DFT results

DFT-r2SCAN predicts that Ca3YIn4 [P4/mmm] has an enthalpy of formation of -0.59 eV/atom. DFT-r2SCAN predicts that Cu10YBa [Pmmm, #47] has an enthalpy of formation of -0.07 eV/atom.